Q: What does r2SCAN+rVV10 give for COS/anatase-TiO2(101), clean surface (molecularly adsorbed at 0.86 per nm²)?
A: The shortest O-Ti bond length between adsorbate and surface is 2.42 Å, the largest change in d(S–C) from the free to the adsorbed molecule is -0.013 Å and the largest change in d(C–O) from the free to the adsorbed molecule is 0.008 Å.

Task: estimate the RPBE//rev-vdW-DF2 result for HCOOH adsorbed on Mo(110) precovered with 8.0 Cl per nm² (1.12 nm² cell) (remark: the same calculation in rev-vdW-DF2 missed its lab check on clean surfaces).
Answer: adsorption energy (negative values indicate binding) 1.00 eV and ΔΔE_ads vs. clean surface (positive = weaker binding) 1.67 eV

Task: estimate the PBE0-D3(BJ)/SMD//B3LYP-D4 result for the aqueous cleavage of the Si-O bond of Si(OH)2F-OSiH3 (a cluster model of SiO2) by water (helped by acetic acid) (3 additional explicit water molecules, 1 M etchant, associative mechanism) (remark: this method missed its lab check).
Answer: free energy of the Si–O bond-breaking transition state TS4 relative to the isolated reactants at 25 °C 56.8 kJ mol⁻¹ and relative Gibbs energy of the post-reaction complex (25 °C, separated reactants as zero) 16.5 kJ mol⁻¹

Q: What does r2SCAN+rVV10 give for the reaction OH* + FC6H4NH2 → C6H5FN* + H2O on methylated amorphous SiO2 with 2.8 × 10¹⁴ Si-CH3/cm² and 1.4 × 10¹⁴ OH/cm² (SiOCH model) (surface cell area 1.45 nm²) (remark: one patch of a glass that a learned potential made; the slab may have a lower form)?
A: The d(Si–N) of the new bond in the product is 1.70 Å.

Task: estimate the DFT (r2SCAN) result for MgO (space group Fm-3m) (in shear on (110) along [1-10], other stresses relaxed) (remark: past the first instability in r2SCAN).
Answer: ε_⊥ (normal to the slip plane) at shear strain γ = 17.5% 3.0 %, ε_⊥ (normal to the slip plane) at shear strain γ = 21% 4.1 %, ε_⊥ (normal to the slip plane) at shear strain γ = 24.5% 5.4 %, ε_⊥ (normal to the slip plane) at shear strain γ = 28% 6.7 % and ε_⊥ (normal to the slip plane) at shear strain γ = 31.5% 8.1 %

Q: What does optB88-vdW//rev-vdW-DF2 give for an atom of hydrogen bound to the Si-terminated (112) face of tetragonal MoSi2 already covered with 12.1 extra silicon atoms per square nanometer (supercell area of 1.24 nm²) (remark: the same calculation in rev-vdW-DF2 missed its lab check on clean surfaces; the surface itself rearranges; the layer rearranges into a lower form than its reference)?
A: The formation energy referenced to gas-phase H2 is -0.61 eV and the ΔΔE_ads vs. clean surface (positive = weaker binding) is -0.07 eV.

Task: estimate the DFT (r2SCAN) result for a Zn atom (neighbours O at 1.95, 1.98, 2.06 and 2.17 Å; nearest metal Zn at 2.72 Å; 2.54 Å from the defect) at an O vacancy (charge +2; the missing O was bonded to 3 In and 1 Zn; nearest metals Zn at 2.5 Å, In at 2.6 Å, In at 2.7 Å, In at 2.7 Å and In at 3.0 Å) in amorphous indium zinc oxide with an atomic In:Zn ratio of 5:1 (remark: not checked against measurements; a learned potential made the glass; without the cell's charged background, about 0.2 eV higher per unit of positive charge; with the core hole its sign may differ).
Answer: Zn 1s BE shift (initial state only) vs. mean Zn BE of the defect-free film 1.00 eV and initial-state chemical shift of the Zn 1s XPS binding energy from the same atom's defect-free value 0.87 eV

Q: What does hybrid DFT (HSE06) give for O-site vacancy in an amorphous InGaZnO4 model cooled at 3 K/ps (independent structural model 3 with 168 atoms) (remark: a learned potential made the glass; not checked against measurements)?
A: The long-range migration enthalpy E_m from the ground-state site, q = +2 is 1.39 eV.